Computed values

With harmonic phonons (r2SCAN+U, with PBEsol+U's Born charges), we obtain for Fe₂O₃ (space group C2/m) (element: Fe) a single-axis r.m.s. atomic displacement √⟨u²⟩ of Fe at T = 0 K (r2SCAN with Hubbard U) of 0.0391 Å and a single-axis r.m.s. atomic displacement √⟨u²⟩ of Fe at T = 298 K (r2SCAN with Hubbard U) of 0.068 Å.